Task: estimate the PBEsol result for $\mathrm{P_{N}}$ (next to 1 Mg, 2 Sc and 1 Sn) in MgN$_{3}$ScSn in Cc (substituted fraction x = 1/24).
Answer: calculated widest gap near the Fermi level 1.811 eV and calculated gap between filled and empty levels 1.811 eV

Task: estimate the HSE06 result for the (0 1 0) AsGa$_{2}$P surface in P2$_{1}$/m (5.9 Å slab).
Answer: ionization energy 5.24 eV

Task: estimate the r2SCAN result for $\mathrm{Sc_{Ge}}$ in beta-germanium nitride in P6$_{3}$/m (substituted fraction x = 1/12).
Answer: calculated widest gap near the Fermi level 2.178 eV and calculated gap between filled and empty levels 0.000 eV

Task: estimate the LDA result for Ba$_{2}$GeSn in Amm2 (remark: without LO-TO splitting).
Answer: top optical phonon 170 cm-1